Simulation summary

We ran HSE06 on TaRuO4 (Cmmm) and found that its formation energy per atom is -2.03 eV per atom.

We ran LDA on half-Heusler TiNiSn and found that its formation energy per atom is -0.64 eV per atom.

When SnSi2Ge4C (Pm) is calculated with SOGGA11, the formation energy per atom is 0.28 eV per atom.

We ran PET-OMAD-S (machine-learned potential) on BeHg2Cd2S5 (Imm2) and found that its formation energy per atom is -0.49 eV per atom.

When Pb3HgTe4 (Pm) is calculated with PBEsol, the formation energy per atom is -0.17 eV per atom.

When Li5AgH4At2 (C222) is calculated with r2SCAN, the formation energy per atom is -0.54 eV per atom.

We ran PBEsol on Pb3Zn2S2Se3 (R3m) and found that its formation energy per atom is -0.47 eV per atom.

We ran PBEsol on Zn3WN4 (I-42m) and found that its formation energy per atom is -0.33 eV per atom.